First-principles data

formula; space group; system; functional; remark; result
rhombohedral BC2V6; R-3; -; r²SCAN-L; -; "DOS within ~0.4 eV of EF 0.716 states/eV per atom; alloy formation enthalpy from the P-3m1 parent compounds CV2 and BV2 2.229 meV per atom"
orthorhombic CrFeIr2; Pmm2; -; rev-vdW-DF2; -; DOS within ~0.4 eV of EF 0.967 states/eV per atom
triclinic Cu2CdSiSe2Te2; P1; -; DFT-PBEsol; -; mean atomic volume 24.6 Å3/atom
tetragonal Nb7Mo; I4/mmm; -; MACE-MPA-0 (machine-learned potential); -; "C11 206.0 GPa; C12 217.1 GPa; C13 126.2 GPa; C33 286.4 GPa; C44 -7.52 GPa"
orthorhombic TaIr; Pmma; (1 0 0) surface, 20.6 Å thick layer; BLYP; -; work function Φ 3.60 eV
Fe5B2; Cmmm; -; DFT-PBEsol; without LO-TO splitting; top zone-centre optical mode 837 cm-1
orthorhombic Sr2PdSn3; Fmmm; platinum incorporated on the palladium sublattice (Pt(Pd)), on 1 of 4 sublattice sites; DFT (r2SCAN); -; DOS within ~0.4 eV of EF 0.413 states/eV per atom
tetragonal Ta2Mo3; P4/mmm; (1 1 0) surface, 9.0 Å thick layer; HSE12s; doubtful: it includes the strain energy of another functional's geometry; surface energy σ 3.11 J m-2
Sc5Si2Te; Fmmm; Se substituting for Te, 1 in 4; hybrid DFT (HSE06); -; substitution energy -0.19 eV
PdAl2; -; (110)-cut slab, about 15 Å thick, with cadmium in place of the outermost aluminum; optB86b-vdW; -; work function Φ 4.37 eV
trigonal Ta2VO6; P-31m; (11-20) surface, 7.7 Å thick layer; LDA+U; -; highest spin magnetic moment among all atomic sites 2.267 Bohr magnetons
tetragonal CaSc2In9; P4/mmm; neutral interstitial calcium (Ca(i)), relative to the pure elements, supercell of 24 atoms; hybrid DFT (HSE06); doubtful: it includes the strain energy of another functional's geometry; formation energy E_f 2.24 eV